gaseous BMe3(PMe3)⁺, doublet, cation of: trimethyl(trimethylphosphine)boron by ωB97X-D3(BJ) => maximum Hirshfeld spin on an individual methyl ligand 0.68, Hirshfeld-integrated spin density ρ<sub>s</sub> on the PMe3 group 0.05